{"formula": "InGaZnO4 (amorphous)", "case": "Ga atom (bonded to 6 O; 3.79 Å from the defect) at interstitial H (charge +1; as a hydroxyl; nearest metals Zn at 2.3 Å, In at 2.5 Å, Zn at 2.6 Å, Ga at 2.6 Å and Zn at 2.8 Å)", "xc": "LAK on r²SCAN geometries", "remark": "such values missed their lab check; a learned potential made the glass", "⁷¹Ga C_Q [MHz]": 11.1}